Computed values

At the PET-OMat-S (machine-learned potential) level, Co2Pd2SiGe (P3m1) (remark: doubtful: it relaxed to a cell whose proportions differ from the given one's by over 8%) shows a lowest zone-center optical phonon frequency (negative if imaginary) of 113.2 cm-1.

According to PBE+D3(BJ), Ga2SeS (P3m1) (P3m1 order with 0% unlike pairs) has a relative energy vs. the P-6m2 ordering with 33% heteroatomic pairs of 0.222 meV atom⁻¹.

At the PBE level, CaMg2Fe2Ga (P2_1/m, no. 11) shows a max. atomic spin moment m_s of 2.210 μ_B.

At the r²SCAN level, VSeO4 (P2_1/c, no. 14) (spin polarisation off) shows an energy relative to the ferromagnetically initialized configuration of 380.5 meV per V atom.

At the PET-OMat-S (machine-learned potential) level, Li3Co2NiO6 (C2/m, no. 12) (+0.8% biaxial strain parallel to (001)) shows a volume per atom of 8 A^3/atom.

At the PET-OMat-S (machine-learned potential) level, Y2Sc2InN5 (R3m, no. 160) (remark: without LO-TO splitting) shows a maximum zone-center phonon frequency (no LO-TO splitting) of 586 cm-1.

At the PBEsol level, SrSnHf2O6 (P4/mmm, no. 123) (at 4 GPa) shows a volume per atom of 14 A^3/atom.

According to rev-vdW-DF2, MoSeTe (P-3m1, no. 164) (+1.5% biaxial strain parallel to (0001)) has an out-of-plane strain normal to (0001) of -0.726 %.

As measured, unstrained AlN (wurtzite, P63mc) has a band gap of 6.02 eV (298 K). At the PBE+D3(BJ) level, aluminum nitride (+1.6% biaxial strain parallel to (10-10)) shows a calculated energy band gap of 4.1 eV.

According to PBEsol, Li3V3S5Se (Cm, no. 8) (-0.75% biaxial strain parallel to (001)) has a density of states within about 0.4 eV of the Fermi energy of 0.462 states/eV per atom, an E_strain of 0.881 meV atom⁻¹ and a half-trace of the in-plane stress tensor (compression negative) of -1.206 GPa.

According to PBEsol, InGaAl2As3Sb (P2_1, no. 4) (at 4.5 GPa) has a volume per atom of 24 A^3/atom.

According to LDA, Zn2HfSnO6 (R3, no. 146) (+2% biaxial strain parallel to (0001)) has a calculated E_g^dir of 2.498 eV.